two-atom system of uncharged O and Sr in free space, lowest electronic state found, head-on collision, by centre-of-mass energy | scalar-relativistic r2SCAN (remark: not checked against measurements) | minimum approach distance at an energy of 1000 eV 0.4274 Å | minimum approach distance at an energy of 3000 eV 0.2773 Å
rock salt Zn0.67Mg0.33O with uncompensated vacancies on 2.08% of the O sites, stress-free, one quasi-random Zn32Mg16O47 cell | r2SCAN meta-GGA (remark: the same calculation in r2SCAN+rVV10 missed its lab check) | E − E$_{wz}$ 77.5 meV per formula unit
amorphous indium zinc oxide (1:5 In:Zn) with one O replaced by F, at an O site originally bonded to Zn at 1.96 Å, Zn at 1.98 Å, Zn at 2.00 Å, In at 2.23 Å, Fermi level at the conduction band minimum, against ½F2 and ½O2 | HSE06 (relaxed in HSE06) (remark: a learned potential made the glass; not checked against measurements; one site in one model) | E$_f$ (q = +1) -0.95 eV | E$_f$ (q = -1) 1.18 eV
substitutional Co on the Si sublattice at the Σ5 (310)/[001] STGB in fluorite CoSi$_2$, substituting on the most compressed Si site, one antisite atom per 0.89 nm² | r2SCAN meta-GGA (remark: not checked against measurements; the antisite atom relaxes over 1 Å off that site) | ΔE$_{seg}$ from a substitutional site in bulk CoSi$_2$ (negative = attractive) 0.32 eV
gaseous OsOCl, name: chlorooxoosmium | B2GP-PLYP-D3(BJ)//ωB97X-D3(BJ) (remark: not checked against measurements; a ground state's spin is unsure) | adiabatic ionisation potential (AIP) 9.39 eV
amorphous InGaZnO$_4$ with an OH coverage of 6.9 nm⁻², etch step HCl(g) → Cl (on 1 Ga) + H (on 1 O) (HCl splitting its H-Cl bond, starting over Zn and O), 1.16 nm² cell | RPBE//r2SCAN+rVV10 (remark: not checked against measurements; one patch of a glass that a learned potential made; the surface is metastable, as it has a lower form) | reaction energy from the separated reactants to the product -0.36 eV
gas-phase dissociative ionization e⁻ + BMeCl → BMe + Cl⁺ + 2 e⁻ | r2SCAN-D4//ωB97X-D3(BJ) (remark: not checked against measurements) | thermochemical onset at 0 K 17.55 eV
elemental silicon, N$_{Si}$ center, charge -1, N relaxed off the site | GGA-PBEsol (remark: from a small supercell, whose images affect the defect strongly; sensitive to a small gap between the defect's levels) | on-site force constant of N along the softest direction 2.5 eV/Å² | N self-force constant in the principal direction of intermediate stiffness 19.3 eV/Å² | largest eigenvalue of the on-site force-constant matrix of N 19.3 eV/Å²
amorphous Al$_2$O$_3$ network, reaction Al-O + NH3 → Al-NH2 + H-O of one molecule with one Al-O bond, at one 1.88 Å bond picked for a low transition state, with the attacked Al bonded to 5 O, and the leaving O to 3 Al at angles of 94° and 131° to the bond | transition-state theory on r2SCAN+rVV10 (remark: not checked against measurements; a learned potential made the glass; other bonds change too; the search is unsure in glasses with a metal; includes the molecule's move from another atom, where it may react more easily; the attacked bond doesn't fully break; no tunnelling or back reaction) | log10 rate coefficient (s⁻¹, molecule already at the bond, 400 °C) 5.0 | log10 rate coefficient (s⁻¹, molecule already at the bond, 900 °C) 8.6
HfO$_2$:(Al,Ta) in the polar Pca2₁ phase, on 12.5% and 12.5% of cation sites respectively, stress-free, one quasi-random Hf24Al4Ta4O64 cell | DFT-LDA (remark: not checked against measurements) | a-axis lattice constant 5.180 Å | lattice parameter b 4.904 Å | lattice parameter c 4.953 Å
amorphous InGaO_x (In/Ga = 3/1), In atom (bonded to 6 O; 2.64 Å from the defect) at interstitial H (charge -1; as a hydroxyl; nearest metals In at 2.6 Å, In at 2.6 Å, In at 3.2 Å, Ga at 3.2 Å and In at 3.3 Å) | LAK on r2SCAN geometries (remark: such values missed their lab check, which had only other elements; a learned potential made the glass; it may ionize in a larger cell; metals trap two of the electrons, and in HSE06 such forms are almost never as stable as charge +1) | nuclear quadrupole interaction constant C_Q(¹¹⁵In) 133 MHz
orthorhombic ruthenium diboride | RPBE//rev-vdW-DF2 (remark: not checked against measurements; has imaginary modes) | Gibbs free energy of formation at 200 °C (harmonic approximation) -0.304 eV atom⁻¹ | Gibbs free energy of formation at 300 °C (harmonic approximation) -0.305 eV atom⁻¹ | Gibbs free energy of formation at 400 °C (harmonic approximation) -0.307 eV atom⁻¹
elemental ruthenium [Fm$\bar{3}$m], Zn_Ru at the ISF on the (111) plane | RPBE on rescaled r2SCAN geometries (VASP) (remark: not checked against measurements; the reference site may not be converged) | ΔE$_{seg}$ (site adjacent to the fault plane, nearest position, negative = segregation favored) 0.366 eV | segregation energy at the lowest-energy site near the fault (negative = bound) -0.080 eV
4H-SiC(0001), with one H on each top Si atom, after replacing 6.1 H per nm² by F, reaction H(surface) + 1/2 F2(g) → F(surface) + 1/2 H2(g), 0.98 nm² cell | RPBE//r2SCAN+rVV10 (remark: r2SCAN+rVV10 missed its lab check on metals; on the hexagonally stacked one of this polytype's two terraces) | mean ΔE$_{rxn}$ from zero up to this coverage -3.79 eV
non-crystalline In–Ga–Zn oxide with [In]:[Ga]:[Zn] = 5:1:3, O atom (bonded to 2 In, 1 Ga and 1 Zn; 3.65 Å from the defect) at an O vacancy (charge 0; the missing O was bonded to 2 In, 1 Ga and 1 Zn; nearest metals In at 1.6 Å, In at 2.0 Å, Zn at 2.5 Å, Ga at 2.8 Å and Zn at 3.6 Å) | LAK on r2SCAN geometries (remark: such values missed their lab check; a learned potential made the glass) | ¹⁷O NMR quadrupolar coupling parameter C_Q 2.94 MHz
amorphous InGaO_x (In/Ga = 1/5), Ga atom (bonded to 5 O; 3.20 Å from the defect) at interstitial H (charge -1; as a hydroxyl; nearest metals Ga at 2.3 Å, Ga at 2.4 Å, In at 2.6 Å, Ga at 2.8 Å and Ga at 3.0 Å) | HSE06 on r2SCAN geometries (remark: such values missed their lab check; a learned potential made the glass; metals trap two of the electrons, and in HSE06 such forms are almost never as stable as charge +1) | nuclear quadrupole coupling constant C_Q of ⁷¹Ga -16.7 MHz
copper [Fm$\bar{3}$m], vacancy-trapped nitrogen, N next to 5 Cu, including the vacancy's formation, N taken from NH3 with release of H2 | RPBE on rescaled r2SCAN geometries (remark: not checked against measurements) | energy of solution ΔE$_{sol}$ (ZPE not included) 3.83 eV | heat of solution with the ZPE correction calculated in r2SCAN 3.41 eV
loss of one H atom from adsorbed CH$_2$OH to the Rh(111) surface, leaving CHOH* and H* | optB88-vdW//rev-vdW-DF2 (remark: the same calculation in rev-vdW-DF2 missed its lab check) | activation energy (E$_a$) relative to the adsorbed reactant state 0.48 eV
quartz (silicon(IV) oxide) [P3$_2$21], Ge$_{Si}$–P$_{Si}$ pair, charge 0, spin 1/2, about C1 symmetry, nucleus: O with 1 P at 1.49 Å and 1 Ge at 2.12 Å, 2.12 Å from the atom with the most spin | HSE06 hybrid DFT (remark: this charge is never the stable one) | ¹⁷O isotropic hyperfine coupling constant -176 MHz | ¹⁷O axial hyperfine parameter b with A∥ = a + 2b -20.9 MHz | oxygen-17 quadrupole coupling constant (QCC) -5.12 MHz | η$_{EFG}$ 0.56 | net unpaired spin inside the atomic Voronoi polyhedron 0.149 electrons | PAW-sphere s spin population of the atom 0.019 electrons
HfO2, recoiling O atom, monoclinic baddeleyite structure, axes a < b < c, β = 99°, bonded to 4 Hf, 192-atom cell at 0 K, kicked about 3° off [010], 48° from pointing at a bonded neighbour, on a line that passes 0.4 Å from the O atom 2.7 Å ahead, one trajectory after a recoil of 24.8 eV | HSE06 on r2SCAN geometries (remark: not checked against measurements) | stored energy of the relaxed damage 5.08 eV
Ir(111) with one fcc-bound O atom per four top-layer Ir atoms (2×2 periodicity), surface O atom (bonded to 3 Ir, and to Ti of the adsorbate; 0.1 Å above the adsorbate-free surface's top heavy atom) beside intact adsorbed TiCl4, coverage 0.98 per nm² | r2SCAN ΔSCF on r2SCAN+rVV10 geometries (remark: its lab check passed, but had no case like this) | binding energy E$_b$ of the oxygen 1s level with respect to the Fermi energy after calibration to one experimental line 530.49 eV
surface reaction Al(CH$_3$)$_2$* + TiF$_4$* → Al(CH$_3$)$_2$F* + TiF$_3$* on the Al-terminated γ-TiAl(110) surface | RPBE//rev-vdW-DF2 | activation energy relative to the separately adsorbed reactants 0.57 eV
Ta_5 on monolayer h-BN, unreacted with the surface | r2SCAN+rVV10 (remark: this method missed its lab check) | energy of the heaped or upright form less the flat-lying form -1.15 eV
non-crystalline In–Ga–Zn oxide with [In]:[Ga]:[Zn] = 4:1:1, O atom (bonded to 2 In and 1 Ga; 3.20 Å from the defect) at an O vacancy holding one H (charge -1; as H on metal; the missing O was bonded to 2 In and 1 Ga; nearest metals In at 1.7 Å, In at 1.8 Å, In at 2.1 Å, In at 3.0 Å and In at 3.6 Å) | r2SCAN meta-GGA (remark: such values missed their lab check; a learned potential made the glass; it may ionize in a larger cell; metals trap two of the electrons, and in HSE06 such forms are almost never as stable as charge +1) | ¹⁷O NMR quadrupolar coupling parameter C_Q 4.63 MHz | quadrupolar asymmetry 0.73
SiI3CH3 adsorbed on Si-terminated ZrSi2(021) (axes c < a < b) | rev-vdW-DF2 (remark: this method missed its lab check on binding energies) | Gibbs adsorption energy within the harmonic approximation at 200 °C and 10 Pa 0.53 eV | Gibbs adsorption energy within the harmonic approximation at 300 °C and 10 Pa 0.80 eV | Gibbs adsorption energy within the harmonic approximation at 400 °C and 10 Pa 1.06 eV
the reaction AlH3(N(CH3)3)* → AlH3* + N(CH3)3* on Mo(110) precovered with 10.7 F per nm², 1.12 nm² cell | harmonic transition-state theory on RPBE//rev-vdW-DF2 (remark: the layer has a lower arrangement that the search missed; the barrier may be too high, as the path starts above the reactants' lowest state; the layer rearranges into a higher form than its reference, and a lower one may exist; only an estimate, as no saddle converged; may be too fast, as any rise to the separated fragments isn't counted) | log10 of the reactive uptake coefficient at 300 °C, excluding site blocking by the layer -0.9
HNMe2 adsorbed on a free monolayer of MoS2, with one top S in 16 missing, coverage 0.72 per nm², intact | r2SCAN+rVV10 | nearest nonbonded approach of adsorbate N to surface S 3.11 Å
decomposition of adsorbed Al(C2H5)Cl2 to adsorbed AlCl2 and adsorbed C2H5 on Al/Sc-terminated Al3Sc(111) | optB88-vdW//rev-vdW-DF2 (remark: this method puts whole depositions too far uphill) | energy change of the surface reaction, each species adsorbed on its own 0.27 eV
gas-phase reaction Ni(CO)3(NH3) → Ni(CO)2(NH3) + CO | r2SCAN-D4//PBE0-D3(BJ) (remark: this method missed its lab check) | bond dissociation enthalpy at 298 K 136.6 kJ mol⁻¹
gaseous Al(GeH3)Cl2, name: dichloro(germyl)aluminium | ωB97M-V//ωB97X-D3(BJ) | E(cation, optimized) − E(cation, neutral geometry) -0.89 eV | energy change on structural relaxation of the anion after vertical electron attachment -1.03 eV
H-atom loss on electron ionization of gaseous VH$_2$ (products: VH⁺ + H + 2 e⁻) | ωB97M-V//ωB97X-D3(BJ) (remark: not checked against measurements) | thermochemical onset at 0 K 9.48 eV
2-atom Mn cluster on bare Ti-terminated TiN(111), lowest form found, unreacted with the surface | GGA-PBEsol (remark: the same calculation in r2SCAN+rVV10 missed its lab check; the slab's magnetism may be an artefact) | average adatom–adatom binding energy per atom of the cluster, isolated-adatom reference (positive = attractive) 0.17 eV | reaction energy for cluster(N) → cluster(N−1) + isolated adatom, all adsorbed 0.34 eV | E$_b$/n relative to isolated gas-phase atoms (positive = bound) 3.63 eV